WRu3 (P63/mmc, No. 194) by PW91 (remark: doubtful: it includes the strain energy of another functional's geometry) => formation energy -0.05 eV per atom
Pt2Hg3Sn (R3m, No. 160) by DFT-PBE => formation energy -0.09 eV per atom
Hf2ZrS6 (P-3m1, No. 164) by MACE-MPA-0+D3(BJ) (machine-learned potential) => formation energy -1.68 eV per atom
HfWN2 (P-6m2) by DFT-PBEsol => formation energy -1.00 eV per atom
Fe2AlB2 MAB phase by WC (remark: doubtful: it includes the strain energy of another functional's geometry) => formation energy -0.43 eV per atom
K2FeO3 (Cmcm, No. 63) by vdW-DF2 (remark: doubtful: it includes the strain energy of another functional's geometry) => formation energy -1.84 eV per atom
Na2PbSn (P63/mmc, No. 194) by DFT-r2SCAN => formation energy -0.17 eV per atom
PdNiGaAg (Cm, No. 8) by DFT-PBE => formation energy -0.15 eV per atom
InB2N2Sb (Cm, No. 8) by DFT-PBEsol => formation energy 0.11 eV per atom
GeScInTe4 (I-4m2, No. 119) by DFT-PBE => formation energy -0.45 eV per atom
Co2NiPt2CuAl6 (Pmm2, No. 25) by MACE-MPA-0 (machine-learned potential) => formation energy -0.65 eV per atom
Hf2ZrNb2N5 (Immm) by LAK (remark: doubtful: it includes the strain energy of another functional's geometry) => formation energy -1.50 eV per atom
ZrTi2NbSi8 (Pm, No. 6) by DFT-PBE => formation energy -0.54 eV per atom
SiWO5 (I4mm, No. 107) by DFT-r2SCAN => formation energy -2.34 eV per atom
LiMnTiO4 (C2/c, No. 15) by PBE+U => formation energy -2.74 eV per atom
Mo2N (P-31m, No. 162) by DFT-PBEsol => formation energy -0.45 eV per atom; vs observed: Mo2N (phase not stated): formation enthalpy -19.5 kcal/mol (298.15 K, combustion calorimetry)
Sn3Zr3P5N3 (P-6, No. 174) by DFT-PBEsol => formation energy -0.27 eV per atom
ZrMoTe8 (P422, No. 89) by DFT-PBEsol => formation energy -0.36 eV per atom
PdAuAg2 (Pmm2, No. 25) by r2SCAN+rVV10 (remark: doubtful: it includes the strain energy of another functional's geometry) => formation energy -0.09 eV per atom
CaCd2AsBi (P3m1, No. 156) by PW91 (remark: doubtful: it includes the strain energy of another functional's geometry) => formation energy -0.43 eV per atom
SnPbSi2O8 (Pmmm, No. 47) by MACE-MPA-0 (machine-learned potential) => formation energy -1.93 eV per atom
Sr2ScVO6 (P4/mmm, No. 123) by WC (remark: doubtful: it includes the strain energy of another functional's geometry) => formation energy -3.22 eV per atom
In2AlP2Sb (P3m1, No. 156) by PET-OMAD-S (machine-learned potential) => formation energy -0.16 eV per atom
rock-salt SnP by DFT-r2SCAN => formation energy 0.01 eV per atom